{"formula": "4H polytype of SiC (P6₃mc) with germanium substituted for 2.08% of its carbon atoms (1.0×10²¹ dopants per cm³)", "case": "periodic array of neutral dopants, site beside 4 Si (quasi-cubic), at the undoped r2SCAN lattice, site symmetry 3m", "xc": "r2SCAN", "remark": "not checked against measurements; another form is close in energy, and other methods may prefer it", "mean nearest-neighbour distance of germanium [Å]": 2.163, "length of the shortest bond to germanium [Å]": 2.162, "longest first-neighbour distance around the germanium atom [Å]": 2.163, "off-site displacement of the germanium atom [Å]": 0.02, "⟨dNN⟩ of the replaced atom in the pure host [Å]": 1.887, "average linear lattice strain if the cell were allowed to relax [%]": 0.562}
{"formula": "a-InGaZnO4 at a low density of 5.24 g/cm³", "case": "O atom (bonded to 2 Ga and 1 Zn at 1.83 to 1.93 Å), quenched sample no. 3, free of defects", "xc": "r2SCAN with semicore states", "remark": "such values missed their lab check; a learned potential made the glass", "¹⁷O quadrupolar coupling constant C_Q [MHz]": 4.15}
{"formula": "removal of one fluorine atom from an isolated CH2FCF3 molecule to leave CH2FCF2", "case": "parent molecule: 1,1,1,2-tetrafluoroethane", "xc": "r2SCAN-D4//ωB97X-D3(BJ)", "remark": "not checked against measurements", "bond cleavage energy at 0 K [eV]": 5.21}
{"formula": "interstitial N2 molecule in 3:1:1 amorphous In-Ga-Zn oxide (ratio In:Ga:Zn)", "case": "site: beside a void, species at charge 0: N2 molecule, metal bonds: none for one N and In at 2.59 Å for the other, Fermi level: CBM, reference: N2 gas", "xc": "HISS", "remark": "a learned potential made the glass; not checked against measurements; without dispersion; one site in one model", "formation energy of the defect in the 0 charge state [eV]": 1.56}
{"formula": "bare monoclinic HfO2(-111) substrate", "case": "ordered monolayer of the phosphonic acid C6H6F9O3P (R-PO(OH)2 → RPO3H* + H*, R = 1H,1H,2H,2H-perfluorohexyl, H* on a surface anion), grafting density 3.44 molecules/nm², 3 per simulation cell", "xc": "rev-vdW-DF2", "remark": "this kind of calculation missed its lab check; such tilts were far too large", "tail tilt ⟨θ⟩ from the surface normal [deg]": 39}
{"formula": "the gas-phase dissociative ionization e⁻ + BHI2 → BHI⁺ + I + 2 e⁻", "xc": "ωB97M-V//ωB97X-D3(BJ)", "remark": "not checked against measurements", "thermochemical threshold at 0 K [eV]": 10.73}
{"formula": "isolated Rh⁰–Ag⁰ atom pair", "case": "lowest-lying state found, measured from the free-atom dissociation limit", "xc": "scalar-relativistic CCSD(T)", "remark": "not checked against measurements", "V(r = 0.4 Å) [eV]": 5739.0, "V(r = 0.5 Å) [eV]": 3032.4, "V(r = 0.6 Å) [eV]": 1731.6, "V(r = 0.7 Å) [eV]": 995.1, "V(r = 0.8 Å) [eV]": 574.6, "V(r = 0.9 Å) [eV]": 344.8}
{"formula": "second transition state in the aqueous cleavage of the Si-O bond of Si(OH)3-OSi(OH)3 (a cluster model of SiO2) by water (helped by acetic acid)", "case": "3 further explicit waters, etchant at 1 mol/L, associative path; at this point: 2 H transfers", "xc": "B3LYP-D4/C-PCM", "interatomic distance r(Si-O) for the bond to the departing group [Å]": 1.905, "imaginary-mode frequency νi (magnitude) [cm⁻¹]": 192}
{"formula": "polar orthorhombic (Pca21) ZrO2 with Gd on 6.25% of the cation sites and compensating vacancies on 1.56% of the O sites", "case": "lattice-matched to the polar phase's (001) plane under +1% biaxial strain, own minimum-energy orientation, cation disorder from a single Zr30Gd2O63 SQS", "xc": "PBEsol", "remark": "not checked against measurements", "energy relative to the polar orthorhombic Pca2_1 film [meV per formula unit]": -5.0}
{"formula": "gas-phase abstraction Pt(CH3)2(cod) + OH → Pt(cyclo[CH2CH2CHCHCH2CHCHCH])(CH3)2 + H2O", "case": "cod: 1,5-cyclooctadiene", "xc": "ωB97M-V//ωB97X-D3(BJ)", "Eckart tunneling correction factor for the highest transition state at 100 °C": 1, "Eckart tunneling correction factor for the highest transition state at 200 °C": 1, "Eckart tunneling correction factor for the highest transition state at 300 °C": 1, "Eckart tunneling correction factor for the highest transition state at 400 °C": 1}
{"formula": "NiSi2 thermal ALD with alternating Ni(CO)4 and Si3H8 pulses, Ni(CO)4 first, on Si-terminated NiSi2(111)", "case": "doses: 10 Pa for 2 s then 100 Pa for 10 s, with 5 s purges", "xc": "a mean-field microkinetic model on optB88-vdW//rev-vdW-DF2 (worse than guessing on published processes)", "remark": "this model missed its lab check; growth from the precursor alone may be false; the model has no sink for the precursor's carbon, so any that stays limits growth", "onset temperature of the ALD window in a scan from 50 to 400 °C [°C]": 175}
{"formula": "GeH4 adsorption complex on OH-covered amorphous Al2O3, with 7.2 OH groups/nm²", "case": "adsorbed without dissociation, 0.90/nm²", "xc": "ωB97M-V//r2SCAN+rVV10", "remark": "not checked against measurements; one small patch, and a learned potential made the glass; the surface is metastable, as it has a lower form", "adsorption energy, defined as E(adsorbate/surface) − E(surface) − E(free adsorbate) [eV]": -0.45}